Compound & Space group & System & Method & Remark & Result \\
\hline
ordered In$_{0.2}$Ga$_{0.8}$As(100) surface & I$\bar{4}$m2 & 4.1 Å film & HSE06 & - & average nearest-neighbor distance ⟨d$_{NN}$⟩ 2.421 Å; film thickness t from the outermost nuclear positions 3.072 Å; smallest interatomic separation 2.394 Å \\
Ti$_5$Rh & P4/mmm & - & r2SCAN & - & average DOS within approximately ±0.4 eV of the Fermi level 1.186 states/eV per atom \\
TiNb$_4$Mo$_5$(101) surface & P4/mmm & 12.5 Å film & BEEF-vdW & doubtful: it includes the strain energy of another functional's geometry & surface energy per unit area 2.93 J/m^2 \\
Ti$_2$Ru$_3$Ga & P$\bar{3}$m1 & - & HSE06 & - & average DOS within approximately ±0.4 eV of the Fermi level 0.408 states/eV per atom \\
GaAl4As2Sb3 & Cm & (010) surface, 8.4 Å film & HISS+SOC & - & E$_{vac}$ − E$_{CBM}$ 3.97 eV \\
Mo$_2$C(11$\bar{2}$0) surface & R$\bar{3}$m & 10.4 Å film & HISS & doubtful: it includes the strain energy of another functional's geometry & surface energy per unit area 3.63 J/m^2 \\
In$_2$Al$_5$P$_4$As$_3$ & R3m & neutral In vacancy (site 2 of 2), 42-atom cell, from the pure elements & PBEsol & doubtful & E$_f$ 2.46 eV \\
CsLiZrF$_6$ & P312 & neutral O at an interstitial site, 27-atom cell & SCAN & - & computed largest energy gap near the Fermi level 4.101 eV; computed HOMO-LUMO energy gap ΔE$_{HL}$ 4.101 eV \\
Nb2VNi & Ama2 & - & SOGGA & - & cell volume per atom 14.6 Å³ per atom \\
ordered SnTe$_{0.625}$S$_{0.375}$ & Cm & - & r²SCAN+rVV10 & - & hole effective mass (harmonic mean over directions) 0.425 m_0; ΔE$_{mix}$ vs. Pnma SnS and Pnma SnTe 31.67 meV/atom \\
ZrIrPt2 & P4/mmm & Hf substituting for Zr, 1 in 8 & r2SCAN & - & average DOS within approximately ±0.4 eV of the Fermi level 0.516 states/eV per atom \\
Cs$_2$ZnPo$_2$ & C2/c & Ga dopant on a Zn site, 1 in 6 & HISS & - & computed largest energy gap near the Fermi level 1.312 eV; computed HOMO-LUMO energy gap ΔE$_{HL}$ 0.580 eV; net spin magnetic moment per cell 1 μB; maximum site-projected spin moment 0.177 μB \\
β-RbCrCl$_3$(110) surface & C2/m & 12.0 Å film & GAM & not the ground state; doubtful: it includes the strain energy of another functional's geometry & surface energy per unit area 0.09 J/m^2 \\
MgIr$_4$(110) surface & I4/m & 4.3 Å film & LDA & - & average DOS within approximately ±0.2 eV of the Fermi level 1.022 states/eV per atom \\
MgSc$_3$Ni$_2$(110) surface & P4/mmm & 6.7 Å film & HSE06 & doubtful & average DOS within approximately ±0.2 eV of the Fermi level 0.552 states/eV per atom \\
FeCo5 & P4/mmm & (110) surface, 5.2 Å film & r2SCAN & doubtful: it includes the strain energy of another functional's geometry & surface energy per unit area 2.46 J/m^2 \\